TiO<sub>2</sub> in the rutile structure with Ti partially replaced by Sr and Ta (1 and 2, respectively, in 16 formula units), lowest-energy arrangement identified, zero stress, space group P1, ideal rutile cell setting with a ≤ b by PBEsol on r2SCAN+rVV10 geometries (remark: not checked against measurements; the rutile cell can't hold a distortion that may lower it) => mean Born effective charge of Ta along a 7.53 e, mean Born effective charge of Ta along b 7.77 e, mean Born effective charge of Ta along c 8.19 e, mean Born effective charge of O along a -2.95 e, mean Born effective charge of O along b -2.97 e, mean Born effective charge of O along c -3.50 e